Simulation summary

We ran PW6B95-D3(BJ)//ωB97X-D3(BJ) on the gas-phase ligand exchange SiHCl3 + Al(N(CH3)2)3 → SiCl3N(CH3)2 + AlH(N(CH3)2)2 (remark: not checked against measurements; part of the path wasn't followed, so the barrier may be higher; a far lower saddle may exist) and found that its transition-state enthalpy at 298 K (relative to the separated reactants, singlet path) is 6.6 kJ/mol.

When the gas-phase electron-impact dissociative ionization Ni(OAc) + e⁻ → OAc⁺ (rearranged) + Ni + 2e⁻ is calculated with r2SCAN-D4//ωB97X-D3(BJ) (remark: not checked against measurements; an electronic state is unsure), the thermochemical threshold energy at 0 K is 11.72 eV.

We ran HSE06 on a N dopant on an O site next to an O vacancy defect (N_O–Vac_O) in InGaZnO4 [P2/m] (ordered cation distribution, stable (not metastable) configuration for each charge state) (remark: the pair may not be bound; the supercell may bias an open shell's anisotropy; its two charges lie on unlike sites or axes; not checked against measurements) and found that its transition level above the valence band top at a hydrostatic volume change of +1.5% (+2/+1) is 1.214 eV, its transition level above the valence band top at -2% biaxial strain in the (001) plane (+2/+1) is 1.457 eV, its transition level above the valence band top at +2% biaxial strain in the (001) plane (+2/+1) is 0.821 eV, its transition level above the valence band top at -1% strain under uniaxial stress along [100] (+2/+1) is 1.172 eV and its transition level above the valence band top at +1% strain under uniaxial stress along [100] (+2/+1) is 1.011 eV.

We ran r2SCAN ΔSCF on C on O's site next to interstitial H in bixbyite In2O3 [Ia-3] (charge -1, atom: In with 1 C at 2.15 Å and 5 O at 2.20 to 2.28 Å, 2.2 Å from the defect) (remark: such values missed their lab check, which had only other elements) and found that its core-level In 3d binding-energy shift (relative to the same site in the perfect crystal) is -0.75 eV, its core-level In 3d binding-energy shift (relative to the mean over In's sites in the perfect crystal) is -0.74 eV, its initial-state part of the In 3d shift (relative to the same site in the perfect crystal) is -0.50 eV and its final-state (screening) part of the In 3d shift (relative to the same site in the perfect crystal) is -0.25 eV.

We ran r2SCAN on wurtzite AlN doped with 25% Sc on the cation sites ((0001) epitaxial film, biaxial strain of +3%, alloy modelled by one Al36Sc12N48 SQS, spatially uniform P reversal passing through hexagonal BN-like layers) (remark: the same calculation in r2SCAN+rVV10 missed its lab check; real films switch at far lower fields) and found that its intrinsic coercive field from the path's steepest slope (forward) is 14.2 MV/cm and its intrinsic coercive field from the path's steepest slope (backward) is 13.6 MV/cm.

We ran r2SCAN+rVV10 on one HF molecule in SiO2 glass with six Si atoms per OH group (represented by Si36O75H6) (at the transition state in the bottleneck of one simulation cell, within a ring of 9 Si and 9 O, centered 2.17 Å from the nearest atom of the unperturbed glass, shortest contact H···O 1.73 Å) (remark: the glass is a bond-switching model) and found that its harmonic wavenumber of the guest with the glass held still (highest mode) is 3720 cm-1, its harmonic wavenumber of the guest with the glass held still (2nd highest mode) is 660 cm-1, its harmonic wavenumber of the guest with the glass held still (3rd highest mode) is 500 cm-1, its harmonic wavenumber of the guest with the glass held still (4th highest mode) is 240 cm-1 and its harmonic wavenumber of the guest with the glass held still (5th highest mode) is 90 cm-1.

When an O atom (bonded to 3 Ga; 3.87 Å from the defect) at interstitial H (charge +1; as a hydroxyl; nearest metals Ga at 2.5 Å, Ga at 2.6 Å, Ga at 2.6 Å, Ga at 3.2 Å and Ga at 3.3 Å) in Ga2O3 (amorphous) is calculated with HSE06 on r2SCAN geometries (remark: such values missed their lab check; a learned potential made the glass), the quadrupole coupling C_Q of ¹⁷O is 4.44 MHz.

When a Ga atom (bonded to 4 O at 1.84 to 1.89 Å) (the lower in coupling of 2 such) in a-In–Ga–Zn–O with cation ratio In:Ga:Zn = 2:1:3 (defect-free, melt-quenched sample 2) is calculated with HSE06 on r2SCAN geometries (remark: such values missed their lab check; a learned potential made the glass), the quadrupole coupling C_Q of ⁷¹Ga is -10.9 MHz.

When gaseous VF5 (name: vanadium pentafluoride) is calculated with ωB97X-D3(BJ), the Hirshfeld charge on the V atom is 0.77 e, the least positive Hirshfeld charge on one F atom is -0.18 e and the most positive Hirshfeld charge on one F atom is -0.13 e.

We ran RPBE on C15 Al2Ca [Fd-3m] (remark: not checked against measurements) and found that its product ρλ of resistivity and mean free path (constant mean free path) is 11.6 ×10⁻¹⁶ Ω m².

When initially bare NiAl(110), after adsorbing 17.3 N per nm² (0.92 nm² cell) is calculated with r2SCAN+rVV10 (remark: a rebuilt layer, which a real surface needn't reach; from a provisional projection), the mean N-Ni ICOHP (added N bonded to 3 Al and 2 Ni, with at least one of those over 0.6 Å above it) is -2.43 eV, the mean N-Ni bond order ICOBI (added N bonded to 3 Al and 2 Ni, with at least one of those over 0.6 Å above it) is 0.34, the mean N-Al ICOHP (added N bonded to 3 Al and 2 Ni, with at least one of those over 0.6 Å above it) is -4.80 eV and the mean N-Al bond order ICOBI (added N bonded to 3 Al and 2 Ni, with at least one of those over 0.6 Å above it) is 0.50.

We ran r2SCAN+rVV10 on h-BN-like bulk Al0.67Sc0.33N (layers kept flat) with 18.8% of the cations replaced by Be and 6.25% of the N atoms removed for charge compensation (0 GPa, Al23Sc16Be9N45 quasirandom supercell, single configuration) and found that its mean Bader charge of Al is 2.50 e, its mean Bader charge of Sc is 1.87 e, its mean Bader charge of Be is 1.73 e and its mean Bader charge of N is -2.29 e.

We ran r2SCAN on Ca and Ta co-doped wurtzite AlN (33.3% and 16.7% of cation sites, respectively) (zero stress, single Al24Ca16Ta8N48 SQS, monodomain state) (remark: the same calculation in r2SCAN+rVV10 missed its lab check; functionals disagree widely) and found that its piezoelectric constant d33,f of a clamped film (along c) is 14.53 pm/V.

We ran r2SCAN+rVV10 on Sb adatom on a freestanding InSe monolayer (remark: not checked against measurements) and found that its formation energy when neutral (from solid Sb) is 2.55 eV.

When interstitial O at the coincidence interface of RuAl(110) with Si-terminated 3C-SiC(111) (one solute atom per 1.64 nm², matched at 13:20 surface cells, rotated by 16.1°, SiC strained by 0.8% and -1.3%) is calculated with r2SCAN (remark: not checked against measurements; an idealized interface, with no sites tried inside the SiC), the free-surface segregation energy from an interstitial site in bulk RuAl (negative if bound) (solute on the RuAl fracture surface) is -2.26 eV.

When the reaction HfCp(NMe2)3 → C11H22HfN3* + H* (by C-H scission; HfCp(NMe2)3 = (cyclopentadienyl)tris(dimethylamido)hafnium) at a full inhibitor layer of aniline (bound by aniline → C6H6N* + ½ H2; 1.9 per nm²), less one molecule per cell, on bare Ru(0001) (1.57 nm² cell, gas at 10 Pa) is calculated with transition-state theory on optB88-vdW//r2SCAN+rVV10 (remark: not checked against measurements; with estimated vibrations), the log10 of the net rate per site in s⁻¹, ignoring competing reactions (150 °C) is 4.1, the log10 of the net rate per site in s⁻¹, ignoring competing reactions (250 °C) is 4.1 and the log10 of the net rate per site in s⁻¹, ignoring competing reactions (350 °C) is 3.9.